formula & case & theory & remark & result \\
\hline
non-crystalline Ga-Zn oxide of metal composition Ga:Zn = 1:5 & Zn atom (bonded to 4 O; 3.46 Å from the defect) at an O vacancy (charge 0; the missing O was bonded to 4 Zn; nearest metals Zn at 1.3 Å, Zn at 1.7 Å, Zn at 1.8 Å, Zn at 2.9 Å and Zn at 3.5 Å) & DFT-r2SCAN & such values missed their lab check; a learned potential made the glass & quadrupole coupling C_Q of ⁶⁷Zn 12.6 MHz; field-gradient asymmetry η 0.53 \\
amorphous InGaZnO_x (In/Ga/Zn molar ratio 3/2/1) & Zn atom (bonded to 4 O; 3.98 Å from the defect) at an O vacancy holding two H (charge 0; as two H on metals; the missing O was bonded to 1 In and 2 Ga; nearest metals Ga at 2.1 Å, In at 2.1 Å, Ga at 2.4 Å, Ga at 3.2 Å and In at 3.7 Å) & DFT-r2SCAN & such values missed their lab check; a learned potential made the glass & quadrupole coupling C_Q of ⁶⁷Zn 27.0 MHz; field-gradient asymmetry η 0.71 \\
non-crystalline Ga-Zn oxide of metal composition Ga:Zn = 2:1 & Zn atom (bonded to 4 O at 1.97 to 2.02 Å), quenched structure 6, no defects & DFT-r2SCAN & such values missed their lab check; a learned potential made the glass; the sign means little, as η is near 1 & quadrupole coupling C_Q of ⁶⁷Zn -5.8 MHz; field-gradient asymmetry η 0.92 \\
non-crystalline Ga-Zn oxide of metal composition Ga:Zn = 1:2 & Zn atom (bonded to 5 O; 3.97 Å from the defect) at an O vacancy (charge 0; the missing O was bonded to 3 Ga; nearest metals Ga at 1.4 Å, Ga at 1.7 Å, Ga at 2.4 Å, Zn at 3.4 Å and Zn at 3.7 Å) & HSE06 on r2SCAN geometries & such values missed their lab check; a learned potential made the glass; includes a lasting rearrangement of the glass & quadrupole coupling C_Q of ⁶⁷Zn 29.1 MHz \\
non-crystalline Ga-Zn oxide of metal composition Ga:Zn = 1:1 & Zn atom (bonded to 4 O; 3.81 Å from the defect) at interstitial H (charge +1; as a hydroxyl; nearest metals Zn at 2.5 Å, Ga at 2.5 Å, Zn at 2.5 Å, Zn at 2.6 Å and Ga at 2.8 Å) & DFT-r2SCAN & such values missed their lab check; a learned potential made the glass; includes a lasting rearrangement of the glass & quadrupole coupling C_Q of ⁶⁷Zn 16.5 MHz; field-gradient asymmetry η 0.66 \\
amorphous In-Ga-Zn oxide (In:Ga:Zn = 1:3:6) & Zn atom (bonded to 4 O; 3.46 Å from the defect) at an O vacancy holding one H (charge +1; as H on metal; the missing O was bonded to 2 Ga and 2 Zn; nearest metals Zn at 1.8 Å, Ga at 1.9 Å, Ga at 2.4 Å, Zn at 2.4 Å and Ga at 3.5 Å) & LAK on r2SCAN geometries & such values missed their lab check; a learned potential made the glass & quadrupole coupling C_Q of ⁶⁷Zn -14.8 MHz \\
amorphous In-Zn oxide (In:Zn = 1:3) & Zn atom (bonded to 4 O; 3.18 Å from the defect) at interstitial H (charge +1; as a hydroxyl; nearest metals Zn at 2.3 Å, In at 2.5 Å, In at 2.5 Å, In at 2.7 Å and In at 2.8 Å) & LAK on r2SCAN geometries & such values missed their lab check; a learned potential made the glass & quadrupole coupling C_Q of ⁶⁷Zn 20.2 MHz \\
non-crystalline In-Zn oxide of metal composition In:Zn = 1:5 & Zn atom (bonded to 4 O at 1.99 to 2.09 Å) (the higher in coupling of 2 such), quenched structure 6, no defects & HSE06 on r2SCAN geometries & such values missed their lab check; a learned potential made the glass; the sign means little, as η is near 1 & quadrupole coupling C_Q of ⁶⁷Zn -16.4 MHz \\
amorphous InGaZnO_x (In/Ga/Zn molar ratio 10/1/1) & Zn atom (bonded to 5 O; 3.76 Å from the defect) at an O vacancy holding one H (charge -1; as H on metal; the missing O was bonded to 3 In and 1 Ga; nearest metals In at 1.8 Å, Ga at 1.9 Å, In at 2.4 Å, In at 2.8 Å and In at 3.4 Å) & HSE06 on r2SCAN geometries & such values missed their lab check; a learned potential made the glass; it may ionize in a larger cell; metals trap two of the electrons, and in HSE06 such forms are almost never as stable as charge +1 & quadrupole coupling C_Q of ⁶⁷Zn 11.9 MHz \\
non-crystalline In-Zn oxide of metal composition In:Zn = 5:1 & Zn atom (bonded to 4 O; 2.24 Å from the defect) at interstitial H (charge -1; as a hydroxyl; nearest metals Zn at 2.2 Å, In at 2.3 Å, In at 2.6 Å, In at 2.8 Å and In at 3.4 Å) & DFT-r2SCAN & such values missed their lab check; a learned potential made the glass; it may ionize in a larger cell; metals trap two of the electrons, and in HSE06 such forms are almost never as stable as charge +1 & quadrupole coupling C_Q of ⁶⁷Zn -21.1 MHz; field-gradient asymmetry η 0.54 \\
amorphous In-Ga-Zn oxide (In:Ga:Zn = 5:1:6) & Zn atom (bonded to 4 O at 1.92 to 2.01 Å), defect-free, quenched sample 6 & DFT-r2SCAN & such values missed their lab check; a learned potential made the glass & quadrupole coupling C_Q of ⁶⁷Zn 29.6 MHz; field-gradient asymmetry η 0.58 \\
amorphous InGaZnO_x (In/Ga/Zn molar ratio 2/1/3) & Zn atom (neighbours O at 1.90, 1.93, 1.98 and 2.43 Å; nearest metal Zn at 2.82 Å; 3.81 Å from the defect) at an O vacancy (charge +2; the missing O was bonded to 2 Ga and 1 Zn; nearest metals Ga at 1.4 Å, Zn at 2.2 Å, Ga at 2.5 Å, Zn at 2.7 Å and Zn at 2.8 Å) & HSE06 on r2SCAN geometries & such values missed their lab check; a learned potential made the glass; includes a lasting rearrangement of the glass & quadrupole coupling C_Q of ⁶⁷Zn 34.4 MHz; field-gradient asymmetry η 0.74 \\